Simulation summary

At the rev-vdW-DF2 level, a (11-20)-oriented surface of HfTaC2 in #166 (9.7 Å thin film) shows a DOS near E_F (about ±0.2 eV) of 0.385 states/eV per atom. According to r2SCAN, the (001) surface of CoAl in C2/m (15.5 Å film) has a DOS near E_F (about ±0.2 eV) of 0.551 states/eV per atom, a DOS spin polarization near E_F of -22.07 % and a maximum spin magnetic moment on a single atom of 1.449 Bohr magnetons. At the LDA level, the (001) surface of Ru3Co in C2/m (13.7 Å film) shows a DOS near E_F (about ±0.2 eV) of 1.352 states/eV per atom, a DOS spin polarization near E_F of -0.22 % and a maximum spin magnetic moment on a single atom of 0.628 Bohr magnetons. At the LDA level, a (001)-oriented surface of RuCoSi2 in #4 (9.1 Å thin film) shows a DOS near E_F (about ±0.2 eV) of 0.485 states/eV per atom. At the PBE level, a (10-10)-oriented surface of anti-NiAs-type rhodium monoboride (5.8 Å thin film) (remark: doubtful) shows a DOS near E_F (about ±0.2 eV) of 0.241 states/eV per atom. At the PBEsol level, a (10-10) film of ZrN (about 11 Å thick) shows a DOS near E_F (about ±0.2 eV) of 0.372 states/eV per atom. At the LDA level, a (11-20)-oriented surface of Si2CGe in #160 (6.8 Å thin film) shows a DOS near E_F (about ±0.2 eV) of 0.294 states/eV per atom. At the PBEsol level, the (001) surface of rock-salt MnO in Fm-3m (13.3 Å film) (remark: not the ground state) shows a DOS near E_F (about ±0.2 eV) of 0.382 states/eV per atom, a DOS spin polarization near E_F of 40.33 % and a maximum spin magnetic moment on a single atom of 4.085 Bohr magnetons. According to PBEsol, Hf3Ge2 in P4/mbm has a DOS near E_F (about ±0.2 eV) of 0.681 states/eV per atom. At the PBEsol level, a (001)-oriented surface of TaSTe in #119 (15.7 Å thin film) shows a DOS near E_F (about ±0.2 eV) of 0.521 states/eV per atom. At the LDA level, a (101)-oriented surface of dinickel boride in #140 (6.5 Å thin film) shows a DOS near E_F (about ±0.2 eV) of 0.678 states/eV per atom. According to LDA, a two-dimensional structure of 1T-titanium(IV) selenide in #164 (3L) has a DOS near E_F (about ±0.2 eV) of 0.307 states/eV per atom. At the PBE level, PtCu2 in #139 shows a DOS near E_F (about ±0.2 eV) of 0.365 states/eV per atom and a mean Fermi velocity ⟨v_F⟩ of 8.062 10⁵ m/s. At the PBE level, a (11-20)-oriented surface of CoFe in #166 (7.6 Å thin film) shows a DOS near E_F (about ±0.2 eV) of 1.217 states/eV per atom, a DOS spin polarization near E_F of -68.16 % and a maximum spin magnetic moment on a single atom of 2.918 Bohr magnetons. At the LDA level, a (001)-oriented surface of ordered W0.5Mo0.5 in #74 (17.8 Å thin film) shows a DOS near E_F (about ±0.2 eV) of 0.659 states/eV per atom. According to r2SCAN, a (11-20)-oriented surface of PtNi2Si6 in #164 (7.9 Å thin film) has a DOS near E_F (about ±0.2 eV) of 0.243 states/eV per atom. According to PBE, the (110) surface of SrAg2 in Imma (6.2 Å film) has a DOS near E_F (about ±0.2 eV) of 0.414 states/eV per atom. According to LDA, the (0001) surface of Au2Cu in P-3m1 (6.6 Å film) (remark: doubtful: the k-mesh, or the interpolation on it, may be too coarse) has a DOS near E_F (about ±0.2 eV) of 0.310 states/eV per atom. At the LDA level, a (010)-oriented surface of ordered NiGe0.5Si0.5 in #26 (11.5 Å thin film) shows a DOS near E_F (about ±0.2 eV) of 0.515 states/eV per atom. At the vdW-DF-cx level, the (11-20) surface of Ba2PtAuAs2 in P-6m2 (8.8 Å film) shows a DOS near E_F (about ±0.2 eV) of 0.583 states/eV per atom. At the PBE level, a (010)-oriented surface of TiMo in #65 (18.4 Å thin film) shows a DOS near E_F (about ±0.2 eV) of 1.103 states/eV per atom. At the PBEsol level, a (001)-oriented surface of BaHgPb in #12 (18.3 Å thin film) shows a DOS near E_F (about ±0.2 eV) of 0.403 states/eV per atom. According to RPBE, a (110)-oriented surface of CaHfIrZn in #216 (7.0 Å thin film) has a DOS near E_F (about ±0.2 eV) of 0.594 states/eV per atom. According to LDA (VWN), the (110) surface of PdAu in Pm-3m (13.7 Å film) has a DOS near E_F (about ±0.2 eV) of 0.765 states/eV per atom.